We ran DFT-r2SCAN on cubic K$_2$LiCuF$_6$ (Fm$\bar{3}$m, #225) and found that its crystallographic density D$_x$ is 3.54 g/cm3 and its cohesive energy is 3.88 eV per atom. We ran DFT-HSE06 on tetragonal SrS$_2$ (strontium disulfide) (I4/mcm, #140) and found that its theoretical smallest direct gap is 3.04 eV.